Relaxed structures from a DFT study of Mo on In's site next to interstitial F in In2O3 (Ia-3)

They can include metastable forms and reference structures, such as a clean host or a free molecule. Learned potentials proposed many of the starting structures, and made any amorphous part.

A periodic cell (FIn63MoO96, charge +1, net moment 1 μB), relaxed in HSE06:
161
Lattice="-10.1395 0 10.1395 -10.1395 0 -10.1395 0 -10.1395 -10.1395" pbc="T T T"
In -10.488 -10.137 -17.747
O -8.952 -9.03 -16.766
O -11.711 -8.943 -16.327
In -10.141 -7.608 -15.552
In -7.599 -9.804 -15.221
O -13.635 -8.943 -14.093
O -9.013 -8.569 -14.008
O -11.251 -6.637 -14.014
O -6.226 -9.043 -13.692
In -14.862 -10.134 -12.674
In -4.742 -10.132 -12.662
In -12.662 -7.606 -12.687
In -7.559 -7.597 -12.728
In -10.483 -5.08 -12.674
O -11.21 -8.978 -11.667
O -8.969 -6.319 -11.677
O -8.061 -9.306 -11.515
O -14.062 -8.568 -11.343
O -3.956 -8.569 -11.338
O -6.191 -6.636 -11.337
O -11.753 -6.221 -11.271
O -11.26 -3.498 -11.339
In -10.27 -7.501 -10.376
In -12.685 -9.778 -10.128
In -2.542 -9.798 -10.144
In -7.617 -5.417 -10.137
In -12.705 -4.694 -10.136
In -15.222 -7.606 -9.8
In -5.046 -7.586 -9.816
In -10.145 -2.528 -9.801
F -9.182 -9.173 -9.443
O -6.667 -9.062 -9.104
O -16.804 -8.942 -9.038
O -3.509 -6.25 -9.022
O -13.681 -6.232 -9.026
O -8.579 -3.863 -9.029
O -11.72 -1.191 -9.026
O -1.136 -8.574 -8.947
O -11.462 -8.467 -8.923
O -9.057 -6.56 -8.915
O -14.126 -3.464 -8.929
O -14.075 -9.027 -8.574
O -3.911 -9.009 -8.583
O -6.273 -6.252 -8.582
O -16.423 -6.18 -8.577
O -11.351 -3.944 -8.577
O -8.956 -1.112 -8.577
In -10.472 -10.059 -7.675
In -17.752 -7.61 -7.609
In -12.756 -7.581 -7.557
In -7.656 -7.608 -7.613
In -2.539 -7.603 -7.604
In -14.877 -5.063 -7.612
In -4.73 -5.07 -7.606
In -9.821 -5.039 -7.574
In -12.67 -2.53 -7.594
In -7.609 -2.537 -7.613
O -8.949 -9.047 -6.641
O -11.357 -6.162 -6.612
O -1.202 -6.185 -6.634
O -16.392 -3.968 -6.622
O -6.267 -3.969 -6.641
O -14.006 -1.113 -6.627
O -16.33 -8.574 -6.277
O -6.205 -8.58 -6.313
O -3.963 -6.638 -6.27
O -9.02 -3.498 -6.254
O -11.25 -1.563 -6.254
O -11.705 -8.929 -6.189
O -14.125 -6.607 -6.249
O -18.717 -6.268 -6.179
O -8.588 -6.27 -6.171
O -13.645 -3.867 -6.182
O -3.5 -3.871 -6.189
O -6.636 -1.206 -6.19
In -10.157 -7.599 -5.406
In -15.195 -2.539 -5.392
In -5.065 -2.535 -5.417
In -7.609 -9.813 -5.08
In -12.678 -5.395 -5.054
In -2.539 -5.409 -5.071
In -17.75 -4.734 -5.061
In -7.607 -4.725 -5.064
In -12.665 -0.34 -5.064
In -15.193 -7.619 -4.734
In -5.077 -7.606 -4.742
In -10.138 -2.536 -4.718
O -13.624 -8.943 -3.952
O -16.755 -6.262 -3.966
O -6.634 -6.263 -3.962
O -1.56 -3.873 -3.962
O -9.024 -8.584 -3.89
O -11.252 -6.628 -3.863
O -11.705 -3.862 -3.945
O -16.326 -3.505 -3.872
O -6.19 -3.486 -3.864
O -14.084 -1.56 -3.865
O -3.975 -1.554 -3.867
O -8.559 -1.204 -3.937
O -6.258 -9.027 -3.532
O -14.011 -6.182 -3.497
O -3.875 -6.185 -3.512
O -19.081 -3.982 -3.484
O -8.945 -3.946 -3.487
O -11.326 -1.104 -3.489
In -9.774 -0.007 -2.558
In -12.667 -7.605 -2.537
In -7.608 -7.61 -2.549
In -15.542 -5.062 -2.534
In -10.482 -5.076 -2.533
In -5.411 -5.072 -2.54
In -17.744 -2.537 -2.531
In -12.67 -2.527 -2.525
In -7.609 -2.536 -2.51
In -2.54 -2.531 -2.547
O -11.338 -9.033 -1.566
O -8.944 -6.191 -1.57
O -14.013 -3.942 -1.559
O -3.889 -3.937 -1.567
O -16.394 -1.117 -1.569
O -6.341 -1.052 -1.395
O -6.183 -6.642 -1.207
O -11.244 -3.502 -1.2
O -19.164 -1.566 -1.202
O -8.578 -8.947 -1.133
O -11.708 -6.263 -1.107
O -16.78 -3.888 -1.113
O -6.639 -3.87 -1.113
O -8.986 -1.53 -1.12
O -13.625 -1.183 -1.097
O -3.536 -1.187 -1.126
In -10.144 -7.613 -0.346
In -15.209 -2.53 -0.339
In -5.08 -2.531 -0.338
In -7.61 -5.432 -0.008
In -12.673 -4.72 0.001
In -17.753 -0.342 -0.007
Mo -7.658 -0.271 0.048
In -10.124 -2.576 0.333
O -8.577 -3.898 1.12
O -6.249 -1.498 1.131
O -11.6 -1.159 1.103
O -9.04 -6.646 1.195
O -14.08 -3.488 1.2
O -16.335 -1.57 1.189
O -8.72 -1.153 1.467
O -11.329 -3.943 1.567
In -9.8 -5.084 2.539
In -7.555 -2.599 2.539
In -12.65 -2.518 2.54
In -15.572 -0.008 2.53
In -5.393 -0.015 2.553
O -14.001 -1.114 3.5
O -11.21 -1.534 3.838
O -9.014 -3.507 3.874
O -6.619 -1.211 3.941
In -12.663 -0.335 5.059
In -10.139 -2.533 5.4
O -8.571 -1.21 6.178
O -11.337 -1.119 6.621
In -9.799 -0.003 7.595

A periodic cell (FIn63MoO96, net moment 2 μB), relaxed in HSE06:
161
Lattice="-10.1395 0 10.1395 -10.1395 0 -10.1395 0 -10.1395 -10.1395" pbc="T T T"
O -8.951 -9.034 -16.786
O -11.71 -8.945 -16.328
In -10.144 -7.607 -15.562
In -7.603 -9.798 -15.225
O -13.634 -8.941 -14.089
O -9.012 -8.559 -14.049
O -11.256 -6.636 -14.016
O -6.228 -9.043 -13.693
In -14.86 -10.133 -12.673
In -9.759 -10.131 -12.703
In -4.75 -10.135 -12.655
In -12.659 -7.603 -12.675
In -7.565 -7.602 -12.715
In -10.485 -5.082 -12.665
O -11.239 -8.993 -11.676
O -8.961 -6.274 -11.687
O -8.24 -9.17 -11.495
O -14.072 -8.567 -11.338
O -3.954 -8.569 -11.34
O -6.178 -6.618 -11.343
O -11.73 -6.239 -11.258
O -11.263 -3.498 -11.334
In -10.192 -7.57 -10.411
In -12.684 -9.777 -10.124
In -2.543 -9.795 -10.141
In -7.61 -5.411 -10.139
In -12.697 -4.708 -10.136
In -15.219 -7.606 -9.795
In -5.069 -7.606 -9.808
In -10.145 -2.532 -9.798
F -9.111 -9.166 -9.294
O -6.597 -8.996 -9.085
O -16.798 -8.947 -9.039
O -3.513 -6.258 -9.024
O -13.679 -6.234 -9.023
O -8.577 -3.857 -9.03
O -11.716 -1.194 -9.028
O -1.125 -8.575 -8.948
O -11.438 -8.477 -8.939
O -9.051 -6.559 -8.932
O -14.128 -3.468 -8.931
O -14.072 -9.023 -8.568
O -3.873 -9.022 -8.573
O -16.417 -6.188 -8.574
O -6.278 -6.214 -8.578
O -11.352 -3.947 -8.572
O -8.954 -1.115 -8.576
In -10.45 -10.094 -7.666
In -17.752 -7.614 -7.612
In -12.732 -7.587 -7.569
In -7.649 -7.644 -7.649
In -2.541 -7.605 -7.608
In -14.877 -5.064 -7.608
In -9.812 -5.052 -7.586
In -4.736 -5.073 -7.608
In -12.678 -2.528 -7.599
In -7.609 -2.538 -7.61
In -10.49 0.001 -7.611
O -8.947 -9.045 -6.602
O -11.35 -6.165 -6.614
O -1.202 -6.188 -6.636
O -16.399 -3.967 -6.622
O -6.267 -3.96 -6.634
O -14.016 -1.11 -6.635
O -16.328 -8.572 -6.279
O -6.198 -8.577 -6.289
O -14.115 -6.615 -6.253
O -3.96 -6.635 -6.266
O -9.025 -3.502 -6.256
O -11.255 -1.565 -6.258
O -11.699 -8.938 -6.193
O -18.714 -6.273 -6.186
O -8.579 -6.276 -6.187
O -13.647 -3.868 -6.181
O -3.504 -3.873 -6.186
O -6.639 -1.202 -6.192
In -10.145 -7.604 -5.409
In -15.202 -2.532 -5.4
In -5.069 -2.534 -5.412
In -7.603 -9.808 -5.071
In -12.674 -5.398 -5.058
In -2.54 -5.411 -5.069
In -17.752 -4.737 -5.06
In -7.609 -4.731 -5.068
In -12.67 -0.34 -5.068
In -15.194 -7.619 -4.734
In -5.076 -7.605 -4.738
In -10.138 -2.534 -4.72
O -13.626 -8.945 -3.953
O -16.756 -6.264 -3.967
O -6.636 -6.262 -3.955
O -1.567 -3.876 -3.952
O -8.56 -1.206 -3.953
O -9.025 -8.579 -3.871
O -11.25 -6.63 -3.866
O -11.704 -3.863 -3.945
O -16.326 -3.506 -3.872
O -6.192 -3.49 -3.865
O -14.083 -1.562 -3.867
O -3.974 -1.556 -3.864
O -6.257 -9.025 -3.515
O -14.008 -6.181 -3.501
O -3.878 -6.185 -3.505
O -19.084 -3.975 -3.482
O -8.945 -3.947 -3.489
O -11.322 -1.101 -3.493
In -12.67 -7.606 -2.537
In -7.607 -7.61 -2.542
In -15.541 -5.063 -2.534
In -10.481 -5.072 -2.531
In -5.414 -5.067 -2.536
In -17.745 -2.537 -2.532
In -12.662 -2.522 -2.522
In -7.608 -2.526 -2.51
In -2.546 -2.532 -2.537
O -11.337 -9.032 -1.566
O -8.945 -6.192 -1.569
O -14.009 -3.941 -1.562
O -3.891 -3.939 -1.559
O -16.396 -1.114 -1.569
O -6.341 -1.056 -1.435
O -6.184 -6.642 -1.202
O -11.243 -3.502 -1.191
O -19.165 -1.568 -1.198
O -8.577 -8.95 -1.125
O -11.707 -6.263 -1.11
O -16.777 -3.875 -1.113
O -6.64 -3.873 -1.113
O -8.994 -1.535 -1.123
O -13.631 -1.182 -1.103
O -3.535 -1.189 -1.116
In -10.143 -7.615 -0.347
In -15.207 -2.53 -0.341
In -5.097 -2.52 -0.329
In -7.607 -5.435 -0.005
In -12.676 -4.725 0.004
In -17.752 -0.347 -0.004
Mo -7.697 -0.303 0.036
In -10.125 -2.573 0.356
O -8.571 -3.931 1.126
O -6.276 -1.503 1.145
O -11.655 -1.166 1.114
O -9.037 -6.661 1.193
O -14.088 -3.493 1.199
O -16.332 -1.571 1.19
O -8.849 -1.233 1.545
O -11.336 -3.954 1.573
In -9.797 -5.09 2.536
In -7.581 -2.588 2.549
In -12.66 -2.52 2.54
In -15.57 -0.008 2.531
In -5.414 -0.001 2.531
O -14.011 -1.115 3.506
O -9.025 -3.524 3.89
O -11.23 -1.55 3.858
O -6.622 -1.209 3.955
In -12.663 -0.336 5.061
In -10.144 -2.538 5.409
O -8.573 -1.207 6.184
O -11.339 -1.12 6.632
In -9.799 -0.004 7.599

A periodic cell (FIn63MoO96, charge +1, net moment 1 μB), relaxed in DD-r2SCAN (23.2% exact exchange):
161
Lattice="-10.079 0 10.079 -10.079 0 -10.079 0 -10.079 -10.079" pbc="T T T"
In -10.423 -10.077 -17.64
O -8.894 -8.98 -16.667
O -11.64 -8.888 -16.226
In -10.079 -7.563 -15.459
In -7.553 -9.747 -15.129
O -13.552 -8.888 -14.01
O -8.961 -8.517 -13.925
O -11.18 -6.598 -13.928
O -6.191 -8.993 -13.609
In -7.513 -7.55 -12.652
In -14.772 -10.074 -12.596
In -4.713 -10.073 -12.586
In -12.583 -7.561 -12.609
In -10.418 -5.051 -12.596
O -11.145 -8.93 -11.595
O -8.913 -6.278 -11.607
O -8.025 -9.236 -11.443
O -13.98 -8.517 -11.275
O -3.934 -8.52 -11.271
O -6.15 -6.597 -11.27
O -11.188 -3.478 -11.272
O -11.681 -6.188 -11.199
In -10.201 -7.462 -10.313
In -12.607 -9.721 -10.065
In -2.525 -9.742 -10.082
In -7.57 -5.384 -10.075
In -12.627 -4.67 -10.073
In -5.016 -7.543 -9.756
In -15.129 -7.562 -9.741
In -10.083 -2.514 -9.742
F -9.128 -9.117 -9.374
O -6.622 -8.999 -9.048
O -16.701 -8.887 -8.985
O -13.597 -6.199 -8.972
O -3.485 -6.217 -8.971
O -8.525 -3.839 -8.977
O -11.649 -1.188 -8.973
O -1.124 -8.524 -8.891
O -11.39 -8.416 -8.866
O -9.001 -6.523 -8.859
O -14.043 -3.444 -8.871
O -13.987 -8.977 -8.521
O -3.882 -8.961 -8.53
O -6.234 -6.21 -8.529
O -16.324 -6.141 -8.524
O -11.283 -3.925 -8.524
O -8.898 -1.104 -8.524
In -10.404 -10.001 -7.63
In -17.643 -7.565 -7.562
In -7.607 -7.564 -7.567
In -2.522 -7.558 -7.558
In -14.786 -5.034 -7.564
In -4.701 -5.041 -7.56
In -7.562 -2.522 -7.565
In -12.678 -7.538 -7.508
In -9.761 -5.01 -7.527
In -12.592 -2.517 -7.547
O -8.889 -8.996 -6.599
O -11.289 -6.124 -6.572
O -1.195 -6.146 -6.594
O -16.293 -3.949 -6.578
O -6.23 -3.948 -6.6
O -13.918 -1.105 -6.586
O -6.161 -8.528 -6.275
O -16.227 -8.523 -6.24
O -14.041 -6.568 -6.211
O -3.94 -6.599 -6.234
O -8.967 -3.477 -6.216
O -11.177 -1.554 -6.217
O -11.632 -8.876 -6.148
O -18.602 -6.234 -6.138
O -8.534 -6.235 -6.131
O -13.56 -3.843 -6.14
O -3.476 -3.846 -6.148
O -6.595 -1.202 -6.148
In -10.093 -7.556 -5.373
In -15.102 -2.525 -5.357
In -5.033 -2.521 -5.383
In -7.561 -9.756 -5.047
In -12.6 -5.364 -5.021
In -2.522 -5.378 -5.04
In -17.641 -4.708 -5.028
In -7.559 -4.698 -5.033
In -12.587 -0.338 -5.032
In -15.101 -7.575 -4.705
In -5.044 -7.561 -4.713
In -10.075 -2.522 -4.689
O -13.541 -8.89 -3.93
O -8.971 -8.533 -3.863
O -16.651 -6.226 -3.944
O -6.592 -6.229 -3.94
O -11.633 -3.838 -3.922
O -1.549 -3.849 -3.94
O -8.505 -1.199 -3.913
O -11.18 -6.591 -3.837
O -16.224 -3.484 -3.844
O -6.147 -3.466 -3.837
O -14 -1.552 -3.838
O -3.952 -1.547 -3.84
O -6.22 -8.977 -3.508
O -13.923 -6.145 -3.473
O -3.848 -6.147 -3.489
O -18.962 -3.962 -3.461
O -8.887 -3.926 -3.464
O -11.258 -1.095 -3.466
In -12.589 -7.562 -2.52
In -7.561 -7.565 -2.532
In -15.446 -5.033 -2.517
In -10.416 -5.046 -2.517
In -5.376 -5.043 -2.524
In -17.636 -2.523 -2.514
In -12.592 -2.512 -2.508
In -7.56 -2.521 -2.496
In -2.522 -2.517 -2.53
In -9.715 -0.005 -2.542
O -11.27 -8.984 -1.556
O -8.886 -6.152 -1.559
O -3.862 -3.918 -1.556
O -16.297 -1.108 -1.558
O -13.924 -3.922 -1.548
O -6.303 -1.041 -1.389
O -6.141 -6.602 -1.2
O -11.17 -3.481 -1.193
O -19.051 -1.558 -1.195
O -8.524 -8.893 -1.122
O -11.635 -6.229 -1.097
O -16.677 -3.863 -1.101
O -6.598 -3.843 -1.102
O -8.933 -1.522 -1.113
O -13.542 -1.179 -1.086
O -3.514 -1.184 -1.115
In -10.081 -7.569 -0.342
In -15.116 -2.516 -0.335
In -5.046 -2.517 -0.334
In -7.562 -5.399 -0.007
In -12.595 -4.695 0.003
In -17.645 -0.341 -0.005
Mo -7.613 -0.271 0.051
In -10.063 -2.563 0.335
O -8.521 -3.874 1.113
O -6.209 -1.491 1.129
O -11.531 -1.155 1.093
O -8.986 -6.608 1.191
O -13.997 -3.468 1.196
O -16.233 -1.562 1.186
O -8.673 -1.148 1.47
O -11.261 -3.925 1.56
In -9.74 -5.056 2.526
In -7.509 -2.586 2.529
In -12.573 -2.503 2.525
In -15.477 -0.01 2.517
In -5.357 -0.015 2.541
O -13.914 -1.106 3.48
O -11.137 -1.525 3.813
O -8.961 -3.488 3.851
O -6.578 -1.206 3.922
In -12.584 -0.334 5.03
In -10.077 -2.519 5.369
O -8.517 -1.206 6.14
O -11.269 -1.111 6.583
In -9.739 -0.005 7.551

A periodic cell (FIn63MoO96, net moment 2 μB), relaxed in DD-r2SCAN (23.2% exact exchange):
161
Lattice="-10.079 0 10.079 -10.079 0 -10.079 0 -10.079 -10.079" pbc="T T T"
In -10.425 -10.078 -17.644
O -8.893 -8.982 -16.686
O -11.639 -8.89 -16.227
In -10.083 -7.56 -15.469
In -7.558 -9.739 -15.134
O -13.551 -8.885 -14.008
O -8.961 -8.508 -13.964
O -11.185 -6.596 -13.93
O -6.197 -8.991 -13.605
In -14.771 -10.072 -12.596
In -9.707 -10.071 -12.63
In -4.722 -10.074 -12.579
In -12.582 -7.556 -12.596
In -7.521 -7.553 -12.641
In -10.42 -5.052 -12.587
O -11.181 -8.948 -11.609
O -8.9 -6.226 -11.622
O -8.236 -9.078 -11.401
O -13.993 -8.515 -11.272
O -3.931 -8.518 -11.274
O -6.136 -6.579 -11.277
O -11.192 -3.477 -11.268
O -11.651 -6.21 -11.185
In -10.107 -7.544 -10.358
In -12.608 -9.719 -10.064
In -2.526 -9.738 -10.08
In -7.562 -5.376 -10.079
In -12.616 -4.686 -10.076
In -15.127 -7.561 -9.737
In -5.033 -7.557 -9.75
In -10.083 -2.517 -9.74
F -9.038 -9.094 -9.191
O -16.696 -8.891 -8.985
O -6.547 -8.937 -9.033
O -13.595 -6.2 -8.972
O -3.489 -6.222 -8.972
O -8.523 -3.831 -8.978
O -11.644 -1.189 -8.977
O -1.113 -8.523 -8.892
O -11.361 -8.428 -8.888
O -8.995 -6.518 -8.881
O -14.043 -3.448 -8.875
O -13.983 -8.972 -8.516
O -3.843 -8.971 -8.52
O -6.24 -6.174 -8.525
O -16.319 -6.147 -8.521
O -11.283 -3.927 -8.521
O -8.896 -1.105 -8.523
In -10.388 -10.033 -7.619
In -17.644 -7.567 -7.565
In -7.606 -7.602 -7.606
In -2.523 -7.559 -7.561
In -14.786 -5.034 -7.562
In -4.708 -5.043 -7.561
In -12.6 -2.514 -7.554
In -7.563 -2.522 -7.563
In -12.651 -7.542 -7.527
In -9.752 -5.023 -7.543
O -8.89 -8.997 -6.553
O -11.282 -6.127 -6.576
O -1.196 -6.147 -6.597
O -16.3 -3.948 -6.58
O -6.231 -3.938 -6.593
O -13.928 -1.102 -6.594
O -6.157 -8.524 -6.254
O -11.63 -8.882 -6.153
O -16.226 -8.521 -6.241
O -14.031 -6.576 -6.218
O -3.937 -6.595 -6.23
O -8.972 -3.482 -6.221
O -11.183 -1.556 -6.223
O -6.599 -1.196 -6.15
O -18.6 -6.237 -6.145
O -8.525 -6.241 -6.149
O -13.562 -3.843 -6.14
O -3.482 -3.847 -6.146
In -10.082 -7.56 -5.374
In -15.11 -2.518 -5.366
In -5.038 -2.519 -5.378
In -7.555 -9.75 -5.038
In -12.597 -5.367 -5.028
In -2.523 -5.378 -5.037
In -17.645 -4.709 -5.028
In -7.563 -4.704 -5.038
In -12.594 -0.337 -5.038
In -15.103 -7.573 -4.706
In -5.044 -7.56 -4.71
In -10.076 -2.52 -4.693
O -13.545 -8.89 -3.931
O -16.653 -6.228 -3.947
O -6.595 -6.226 -3.934
O -1.557 -3.85 -3.93
O -11.634 -3.839 -3.924
O -8.508 -1.199 -3.93
O -8.973 -8.526 -3.841
O -11.179 -6.591 -3.841
O -16.224 -3.484 -3.845
O -6.152 -3.467 -3.838
O -14.001 -1.552 -3.841
O -3.952 -1.546 -3.837
O -6.221 -8.973 -3.493
O -13.921 -6.142 -3.479
O -3.851 -6.145 -3.482
O -18.967 -3.952 -3.462
O -8.888 -3.926 -3.467
O -11.257 -1.094 -3.475
In -12.592 -7.561 -2.522
In -7.56 -7.563 -2.525
In -15.446 -5.032 -2.519
In -10.417 -5.043 -2.516
In -5.38 -5.035 -2.521
In -17.638 -2.521 -2.516
In -12.586 -2.507 -2.508
In -7.563 -2.509 -2.495
In -2.529 -2.517 -2.521
O -11.271 -8.981 -1.556
O -8.888 -6.151 -1.559
O -13.921 -3.921 -1.553
O -16.3 -1.104 -1.559
O -3.864 -3.919 -1.548
O -6.308 -1.038 -1.427
O -6.143 -6.599 -1.195
O -11.172 -3.481 -1.187
O -19.053 -1.558 -1.192
O -8.523 -8.894 -1.113
O -11.636 -6.228 -1.1
O -16.674 -3.849 -1.103
O -6.6 -3.843 -1.102
O -8.948 -1.523 -1.123
O -13.549 -1.177 -1.094
O -3.515 -1.185 -1.105
In -10.08 -7.569 -0.344
In -15.115 -2.514 -0.338
In -5.064 -2.504 -0.325
In -7.56 -5.4 -0.005
In -12.599 -4.697 0.004
In -17.645 -0.344 -0.003
Mo -7.652 -0.295 0.045
In -10.066 -2.558 0.353
O -8.518 -3.904 1.117
O -6.23 -1.498 1.148
O -11.586 -1.162 1.104
O -8.983 -6.62 1.189
O -14.005 -3.472 1.194
O -16.23 -1.561 1.186
O -8.8 -1.228 1.538
O -11.27 -3.934 1.564
In -9.738 -5.059 2.521
In -7.533 -2.574 2.536
In -12.584 -2.505 2.525
In -15.474 -0.007 2.518
In -5.376 -0.001 2.519
O -13.925 -1.106 3.486
O -11.158 -1.54 3.833
O -8.973 -3.503 3.864
O -6.581 -1.203 3.935
In -12.587 -0.334 5.032
In -10.083 -2.522 5.376
O -8.521 -1.202 6.145
O -11.273 -1.111 6.594
In -9.739 -0.004 7.555

A periodic cell (FIn63MoO96, charge +1, net moment 1 μB), relaxed in r2SCAN:
161
Lattice="-10.1569 0 10.1569 -10.1569 0 -10.1569 0 -10.1569 -10.1569" pbc="T T T"
In -10.504 -10.155 -17.777
O -8.964 -9.047 -16.796
O -11.731 -8.958 -16.353
In -10.157 -7.622 -15.579
In -7.611 -9.821 -15.246
O -13.656 -8.958 -14.118
O -9.029 -8.583 -14.033
O -11.268 -6.65 -14.037
O -6.239 -9.06 -13.711
In -7.572 -7.607 -12.752
In -14.886 -10.152 -12.694
In -4.75 -10.151 -12.683
In -12.681 -7.621 -12.707
In -10.5 -5.089 -12.694
O -11.231 -8.998 -11.686
O -8.982 -6.327 -11.699
O -8.086 -9.306 -11.533
O -14.087 -8.581 -11.361
O -3.963 -8.584 -11.357
O -6.2 -6.65 -11.356
O -11.276 -3.504 -11.357
O -11.772 -6.235 -11.288
In -10.279 -7.52 -10.395
In -2.545 -9.816 -10.16
In -7.628 -5.426 -10.154
In -12.724 -4.706 -10.151
In -12.705 -9.796 -10.144
In -15.246 -7.62 -9.816
In -5.054 -7.6 -9.831
In -10.16 -2.534 -9.817
F -9.201 -9.187 -9.443
O -6.674 -9.069 -9.114
O -16.832 -8.958 -9.052
O -1.135 -8.589 -8.961
O -3.511 -6.263 -9.038
O -13.701 -6.246 -9.041
O -8.59 -3.87 -9.044
O -11.74 -1.196 -9.041
O -11.479 -8.48 -8.937
O -9.07 -6.574 -8.93
O -14.149 -3.47 -8.94
O -14.096 -9.046 -8.586
O -3.913 -9.028 -8.595
O -6.281 -6.258 -8.594
O -16.449 -6.19 -8.589
O -11.368 -3.954 -8.589
O -8.968 -1.114 -8.588
In -10.484 -10.079 -7.691
In -17.78 -7.623 -7.62
In -12.777 -7.597 -7.567
In -7.666 -7.624 -7.627
In -2.542 -7.616 -7.616
In -14.899 -5.073 -7.623
In -4.736 -5.079 -7.619
In -9.835 -5.049 -7.586
In -12.688 -2.537 -7.605
In -7.62 -2.542 -7.624
O -6.276 -3.977 -6.652
O -8.96 -9.065 -6.649
O -11.375 -6.174 -6.625
O -1.203 -6.195 -6.646
O -16.417 -3.979 -6.629
O -14.025 -1.116 -6.637
O -16.355 -8.588 -6.286
O -6.211 -8.594 -6.322
O -3.969 -6.651 -6.281
O -14.149 -6.62 -6.258
O -9.034 -3.503 -6.263
O -11.264 -1.568 -6.264
O -11.724 -8.946 -6.199
O -18.745 -6.281 -6.187
O -8.598 -6.282 -6.181
O -13.663 -3.874 -6.189
O -3.501 -3.877 -6.198
O -6.647 -1.21 -6.197
In -10.171 -7.614 -5.415
In -15.218 -2.545 -5.399
In -5.071 -2.541 -5.425
In -7.619 -9.831 -5.086
In -12.697 -5.406 -5.06
In -2.541 -5.42 -5.079
In -17.778 -4.743 -5.068
In -7.618 -4.734 -5.071
In -12.684 -0.342 -5.071
In -15.217 -7.634 -4.74
In -5.083 -7.62 -4.749
In -10.154 -2.541 -4.724
O -13.645 -8.961 -3.958
O -16.781 -6.273 -3.974
O -6.644 -6.275 -3.969
O -11.724 -3.87 -3.951
O -1.562 -3.88 -3.968
O -9.038 -8.598 -3.894
O -11.269 -6.643 -3.869
O -16.351 -3.51 -3.875
O -6.197 -3.491 -3.868
O -14.107 -1.565 -3.868
O -3.98 -1.559 -3.872
O -8.57 -1.206 -3.942
O -6.267 -9.045 -3.534
O -14.032 -6.194 -3.499
O -3.879 -6.196 -3.515
O -19.111 -3.99 -3.488
O -8.957 -3.955 -3.49
O -11.345 -1.106 -3.492
In -7.619 -7.624 -2.552
In -9.791 -0.006 -2.562
In -12.687 -7.62 -2.54
In -15.566 -5.072 -2.537
In -10.498 -5.086 -2.536
In -5.419 -5.081 -2.543
In -17.772 -2.542 -2.533
In -12.689 -2.533 -2.528
In -7.619 -2.54 -2.513
In -2.542 -2.537 -2.549
O -11.357 -9.052 -1.569
O -8.957 -6.202 -1.573
O -14.034 -3.951 -1.562
O -3.893 -3.946 -1.569
O -16.422 -1.118 -1.572
O -6.35 -1.051 -1.4
O -6.191 -6.655 -1.208
O -11.259 -3.508 -1.202
O -19.197 -1.571 -1.203
O -8.589 -8.963 -1.132
O -11.727 -6.276 -1.107
O -16.807 -3.894 -1.112
O -6.65 -3.876 -1.111
O -9.004 -1.533 -1.121
O -13.646 -1.188 -1.097
O -3.539 -1.192 -1.125
In -10.159 -7.628 -0.345
In -15.233 -2.535 -0.338
In -5.086 -2.537 -0.336
In -7.621 -5.442 -0.007
In -12.692 -4.73 0.002
In -17.782 -0.344 -0.005
Mo -7.671 -0.271 0.051
In -10.14 -2.583 0.336
O -8.586 -3.905 1.122
O -6.254 -1.503 1.139
O -11.621 -1.164 1.102
O -9.054 -6.66 1.199
O -14.103 -3.493 1.204
O -16.36 -1.575 1.193
O -8.741 -1.158 1.483
O -11.346 -3.953 1.573
In -9.814 -5.094 2.545
In -7.564 -2.607 2.547
In -12.67 -2.522 2.544
In -15.597 -0.01 2.536
In -5.398 -0.015 2.561
O -14.023 -1.116 3.505
O -11.224 -1.538 3.844
O -9.028 -3.513 3.881
O -6.629 -1.215 3.951
In -12.682 -0.337 5.068
In -10.155 -2.539 5.41
O -8.582 -1.214 6.189
O -11.355 -1.122 6.635
In -9.814 -0.005 7.61
